Calculated properties

r²SCAN run on InRb2CsBr3Cl (Pm, no. 6), +1.6% biaxial strain in the (001) plane finished: strain energy per atom = 0.903 meV/atom, avg. in-plane stress (+ = tension) = 0.219 GPa
r²SCAN run on NaICl2 (C2/c, no. 15), +2% biaxial strain in the (001) plane finished: strain energy per atom = 1.429 meV/atom, avg. in-plane stress (+ = tension) = 0.354 GPa
r2SCAN+D3(BJ) run on inverse perovskite SnCa3O, +0.75% biaxial strain in the (110) plane finished: strain energy per atom = 1.167 meV/atom, avg. in-plane stress (+ = tension) = 1.119 GPa
HSE06 run on triclinic CaGe2O5, +2% biaxial strain in the (100) plane (remark: doubtful: two programs disagree under PBEsol) finished: strain energy per atom = 8.392 meV/atom
r2SCAN+D3(BJ) run on Ti3Si4C7 (R3m, no. 160), +2% biaxial strain in the (10-10) plane finished: strain energy per atom = 12.21 meV/atom, avg. in-plane stress (+ = tension) = 8.383 GPa
GGA-PBEsol run on LaLi2AgP2 (P-3m1, no. 164), -1.5% uniaxial strain along [0001] finished: strain energy per atom = 1.533 meV/atom, uniaxial stress (tension positive) = -1.885 GPa
PET-MAD-S 1.6 (machine-learned potential) run on Zn2Hg2SeTe3 (P3m1), -2.4% biaxial strain in the (10-10) plane, other dimensions held finished: strain energy per atom = 12.11 meV/atom, avg. in-plane stress (+ = tension) = -2.802 GPa
r2SCAN+D3(BJ) run on 4H-Ag (P63/mmc, no. 194), -2.4% uniaxial strain along [11-20] (remark: doubtful) finished: strain energy per atom = 3.668 meV/atom
GGA-PBEsol run on ordered SnS0.25Se0.75 (R-3m, no. 166), -1.2% uniaxial strain along [1-100] finished: strain energy per atom = 0.683 meV/atom, uniaxial stress (tension positive) = -0.662 GPa
r²SCAN run on Zn3CdMg2O6 (P3m1, no. 156), +1.6% biaxial strain in the (10-10) plane, other dimensions held finished: strain energy per atom = 6.375 meV/atom, avg. in-plane stress (+ = tension) = 6.082 GPa
LDA run on AlGaCaSe2S2 (P21, no. 4), -0.8% biaxial strain in the (010) plane finished: strain energy per atom = -0.225 meV/atom, avg. in-plane stress (+ = tension) = -0.567 GPa
r²SCAN run on GaCdAsS (R3m, no. 160), +1% biaxial strain in the (0001) plane finished: strain energy per atom = 1.719 meV/atom, avg. in-plane stress (+ = tension) = 1.274 GPa
GFN1-xTB (tight binding) run on Al2B6N5P3 (P3m1), -1.5% biaxial strain in the (0001) plane finished: strain energy per atom = 5.545 meV/atom, avg. in-plane stress (+ = tension) = -6.143 GPa
GGA-PBEsol run on BaY2O4 (Fd-3m), +2.25% biaxial strain in the (110) plane finished: strain energy per atom = 8.812 meV/atom, avg. in-plane stress (+ = tension) = 3.818 GPa
PET-OMAD-S (machine-learned potential) run on ordered Ba0.25Sr0.5Ca0.25Se (Cmmm, no. 65), +1.5% biaxial strain in the (010) plane finished: strain energy per atom = 4.288 meV/atom, avg. in-plane stress (+ = tension) = 1.480 GPa
GFN1-xTB (tight binding) run on TiSi3C4 (P3m1), +2.4% uniaxial strain along [0001] finished: strain energy per atom = 5.937 meV/atom, uniaxial stress (tension positive) = 7.003 GPa
EAM (force field) run on Ti2TaW5 (C2/m), +3% biaxial strain in the (001) plane finished: strain energy per atom = 34.46 meV/atom, avg. in-plane stress (+ = tension) = 10.62 GPa
GGA-PBEsol run on ordered Ga0.75Al0.25N (P-43m, no. 215), +1.6% uniaxial strain along [001] finished: strain energy per atom = 1.426 meV/atom, uniaxial stress (tension positive) = 2.814 GPa
GGA-PBEsol run on ordered In0.5Al0.5P0.25As0.75 (P3m1, no. 156), +2.4% biaxial strain in the (10-10) plane finished: strain energy per atom = 11.13 meV/atom, avg. in-plane stress (+ = tension) = 2.939 GPa
GGA-PBEsol run on ordered In0.5Ga0.5N (R3m, no. 160), +1% biaxial strain in the (0001) plane finished: strain energy per atom = 2.204 meV/atom, avg. in-plane stress (+ = tension) = 3.048 GPa
r²SCAN run on chalcopyrite InCuS2, +3% biaxial strain in the (001) plane, other dimensions held finished: strain energy per atom = 17.25 meV/atom, avg. in-plane stress (+ = tension) = 4.060 GPa
Stillinger-Weber (force field) run on ordered CdS0.25Se0.75 (Pm, no. 6), +0.8% biaxial strain in the (001) plane finished: strain energy per atom = 1.254 meV/atom, avg. in-plane stress (+ = tension) = 0.909 GPa
OFR2 run on ordered Ga0.5Al0.5BN2 (Amm2, no. 38), +1.6% biaxial strain in the (001) plane, other dimensions held finished: strain energy per atom = 7.019 meV/atom, avg. in-plane stress (+ = tension) = 8.751 GPa
PET-MAD-S 1.6 (machine-learned potential) run on M-type TaLuO4 (C2/c, no. 15), -1.5% uniaxial strain along [001], other dimensions held finished: strain energy per atom = 2.949 meV/atom, uniaxial stress (tension positive) = -5.369 GPa
WC run on InKRb2Br4 (P2/m, no. 10), +1% uniaxial strain along [001] finished: strain energy per atom = 0.148 meV/atom, uniaxial stress (tension positive) = 0.126 GPa
GGA-PBEsol run on ordered Cs0.25K0.25Rb0.5MgP (I4mm, no. 107), +2% biaxial strain in the (100) plane, other dimensions held finished: strain energy per atom = 4.020 meV/atom, avg. in-plane stress (+ = tension) = 1.144 GPa
GGA-PBEsol run on LiCsGeF6 (P312, no. 149), +3% biaxial strain in the (0001) plane finished: strain energy per atom = 4.354 meV/atom, avg. in-plane stress (+ = tension) = 1.315 GPa
r²SCAN run on InGa2P2As (I-4m2), +1.2% biaxial strain in the (001) plane finished: strain energy per atom = 2.283 meV/atom, avg. in-plane stress (+ = tension) = 1.377 GPa
GGA-PBEsol run on CdBeSe2 (P-4m2, no. 115), +1% biaxial strain in the (001) plane, other dimensions held finished: strain energy per atom = 1.717 meV/atom, avg. in-plane stress (+ = tension) = 1.270 GPa
LDA run on ordered Sc0.25In0.5Al0.25N (Cmmm, no. 65), -3% uniaxial strain along [001], other dimensions held finished: strain energy per atom = 13.77 meV/atom, uniaxial stress (tension positive) = -13.45 GPa
PET-MAD-S 1.6+D3(BJ) (machine-learned potential) run on ordered MgSe0.125S0.125Te0.75 (Pm, no. 6), -1% uniaxial strain along [010] finished: strain energy per atom = 0.395 meV/atom, uniaxial stress (tension positive) = -0.417 GPa
PET-OMat-S (machine-learned potential) run on AlMn2B2 MAB phase, +2% uniaxial strain along [100], other dimensions held finished: strain energy per atom = 4.629 meV/atom, uniaxial stress (tension positive) = 7.881 GPa